DFT results

r²SCAN run on Cd2Ge2As3P [C2] finished: lattice constant a = 12.60 angstrom, lattice constant b = 5.948 angstrom, cell length c = 5.906 angstrom, crystal density = 5.290 g/cm³, ⟨dNN⟩ = 2.439 angstrom, interaxial angle β in the conventional cell = 117.4 deg
r²SCAN run on C10H8Cl2CuI2N2 [P-1], +0.5% uniaxial strain along [100] finished: directionally averaged hole effective mass (harmonic mean) = 1.913 mₑ, largest atomic spin magnetic moment = 0.596 μ_B
vdW-DF-cx run on Ag2CoSiTe4 [I-42m] finished: net magnetic moment μ = 0.4 μB per atom
GGA-PBEsol run on La2Fe2O3S2 [I4/mmm], +1.2% uniaxial strain along [110] finished: mean atomic volume = 16 A^3/atom
PET-MAD-S 1.6 (machine-learned potential) run on Y3CuAg2Sn3 [P-62m] finished: min. optical phonon freq. at Γ (imag. as negative) = 73.12 cm^-1
r²SCAN run on SnZn4O5 [Immm] finished: E_f = -1.3 eV/atom
MACE-MPA-0 (machine-learned potential) run on SrAlBr6 [Fm-3m] finished: min. optical phonon freq. at Γ (imag. as negative) = 28.52 cm^-1
r²SCAN run on orthorhombic CaVO3 [Pnma], at 8 GPa finished: calculated energy gap = 0.0 eV